Q: What does rev-vdW-DF2 give for AlB2-type BaGa$_2$ in P6/mmm (remark: without LO-TO splitting)?
A: The maximum zone-center phonon frequency (no LO-TO splitting) is 193 cm^-1.

Q: What does DFT (LDA) give for PtPdAg$_4$ in Pmmm?
A: The DOS near E$_F$ (about ±0.2 eV) is 0.300 states/eV per atom.

Q: What does HISS give for InGe$_2$Sb in I$\bar{4}$2d?
A: The mean atomic volume is 28.5 Å^3/atom.

Task: estimate the HSEsol result for HfRu$_2$Si in Fm$\bar{3}$m.
Answer: calculated bandgap 0.84 eV